DFT results

We ran hybrid DFT (HSE06) on a neutral Ba vacancy in Ba2SrReO6 (C2/m) (30-atom cell) and found that its DOS within ~0.4 eV of E<sub>F</sub> is 0.306 states/eV per atom.

We ran DFT-PBEsol on the (100) surface of tetragonal Ir<sub>3</sub>Co (I4/mmm) (t<sub>film</sub> = 7.5 Å) and found that its work function is 5.42 eV.

We ran DFT (r2SCAN) on the (11-20) surface of rhombohedral Hf<sub>2</sub>CSn (R3m) (t<sub>film</sub> = 8.2 Å) and found that its E<sub>surf</sub> is 2.12 J m-2.

When the (11-20) surface of trigonal MgCd<sub>2</sub>S<sub>2</sub>Te (P3m1) (t<sub>film</sub> = 6.4 Å) is calculated with hybrid DFT (HSE06), the avg. NN distance r<sub>NN</sub> is 2.512 Å, the distance between the top and bottom atomic planes of the slab is 5.136 Å and the minimum distance between any two atoms is 2.385 Å.

When tetragonal TaNb<sub>2</sub>Mo<sub>3</sub> (P4/mmm) is calculated with r2SCAN+SOC, the DOS within ~0.2 eV of E<sub>F</sub> is 0.595 states/eV per atom.

When orthorhombic Pd<sub>4</sub>MnPt<sub>5</sub>Ni<sub>4</sub> (Amm2) is calculated with DFT (r2SCAN), the DOS within ~0.4 eV of E<sub>F</sub> is 0.966 states/eV per atom, the spin polarization near E<sub>F</sub> is -31.38 %, the largest atomic spin magnetic moment is 4.164 μB and the enthalpy of mixing ΔH<sub>mix</sub> from the I4mm end members Pd<sub>2</sub>Pt<sub>3</sub>Ni<sub>2</sub> and Pd<sub>2</sub>Mn<sub>3</sub>Ni<sub>2</sub> is -116.1 meV per atom.

When N substituting for C (site 1 of 3) in Nb2V2C3 (R3m) (1 in 12) is calculated with DFT (LDA) (remark: doubtful: it includes the strain energy of another functional's geometry), the substitution energy is -1.85 eV.

When C11b Cr<sub>2</sub>Al is calculated with r2SCAN+rVV10, the DOS within ~0.4 eV of E<sub>F</sub> is 0.721 states/eV per atom.

When the (110) surface of monoclinic La<sub>3</sub>CuO<sub>6</sub> (P2/m) (t<sub>film</sub> = 6.3 Å) is calculated with hybrid DFT (HSE06), the electron affinity is 3.49 eV.

When the (10-10) surface of trigonal Sc<sub>3</sub>RuPt<sub>2</sub> (P-3m1) (t<sub>film</sub> = 7.9 Å) is calculated with hybrid DFT (HSE06), the theoretical bandgap is 0.00 eV.

When monoclinic In<sub>7</sub>GaAl<sub>2</sub>P<sub>6</sub>As<sub>4</sub> (C2) is calculated with DFT (r2SCAN), the direction-averaged hole mass m<sub>h</sub> (harmonic mean) is 0.192 m_0 and the enthalpy of mixing ΔH<sub>mix</sub> from the I-4m2 end members In<sub>4</sub>AlP<sub>3</sub>As<sub>2</sub> and Ga<sub>4</sub>AlP<sub>3</sub>As<sub>2</sub> is 5.518 meV per atom.

We ran HISS on the (10-10) surface of Hf4In2BN (P-3m1) (14.4 Å film) and found that its DOS within ~0.2 eV of E<sub>F</sub> is 0.374 states/eV per atom.

We ran DFT-PBEsol on the (11-20) surface of Ir3RhCo4 (R3m) (4.0 Å film) and found that its DOS within ~0.2 eV of E<sub>F</sub> is 1.528 states/eV per atom, its spin polarization near E<sub>F</sub> is -26.42 % and its largest atomic spin magnetic moment is 1.943 μB.

We ran hybrid DFT (HSE06) on orthorhombic Sr<sub>2</sub>SnS<sub>3</sub>Se (Ama2) and found that its a is 10.05 Å, its b lattice parameter is 10.64 Å and its unit-cell edge length c is 7.459 Å.

We ran DFT (r2SCAN) on the point defect V<sub>Al</sub><sup>×</sup> in tetragonal CaMgZn<sub>2</sub>Al (I-4m2) (25-atom supercell, referenced to the pure elements) and found that its formation energy is 1.51 eV.

When the point defect In<sub>Mg</sub> (site 1 of 2) in tetragonal Mg<sub>3</sub>Pt<sub>12</sub>Ag (P4/mmm) (sublattice concentration 1/6) is calculated with HSE12s, the DOS within ~0.4 eV of E<sub>F</sub> is 0.612 states/eV per atom.

When the (001) surface of NaNdO2 (I41/amd) (5.3 Å film) is calculated with CHGNet 0.3.0 (machine-learned potential), the E<sub>surf</sub> is 0.48 J m-2.

We ran TASK on W substituting for In in hexagonal InGaO3 (P63/mmc) (1 in 8) and found that its net spin magnetic moment per cell is 2.938 μB and its largest atomic spin magnetic moment is 2.368 μB.

We ran r2SCAN+SOC on the (010) surface of monoclinic Y<sub>6</sub>Bi<sub>3</sub>TeSe<sub>2</sub> (C2/m) (t<sub>film</sub> = 6.4 Å) and found that its DOS within ~0.2 eV of E<sub>F</sub> is 0.409 states/eV per atom.

We ran DFT-PBEsol on CdHfTiO5 (Cmc21) (remark: doubtful) and found that its electron effective mass m* is 3.59 m_0.

We ran DD-PBE0 on tetragonal Hg<sub>2</sub>SiS<sub>4</sub> (I-4) and found that its theoretical largest E<sub>g</sub> near the Fermi energy is 2.237 eV and its theoretical E<sub>gap</sub> (HOMO-LUMO) is 2.237 eV.

We ran hybrid DFT (HSE06) on rhombohedral Al<sub>5</sub>As<sub>3</sub>Sb<sub>2</sub> (R3m) and found that its mean atomic volume is 25.4 A^3/atom.

When the point defect V<sub>Hf</sub><sup>×</sup> in cubic HfFe<sub>2</sub>Ge (Fm-3m) (simulation box of 32 atoms) is calculated with rMS-RPBEl, the theoretical E<sub>gap</sub> (HOMO-LUMO) is 0.000 eV.

When the point defect V<sub>N</sub><sup>×</sup> (site 3 of 4) in orthorhombic InAlN<sub>2</sub> (Pmn2<sub>1</sub>) (simulation box of 32 atoms) is calculated with DFT (r2SCAN) (remark: doubtful: the moment doesn't fit the electron count, so bands are partly filled on this k-mesh), the net spin magnetic moment per cell is 0.625 μB and the largest atomic spin magnetic moment is 0.028 μB.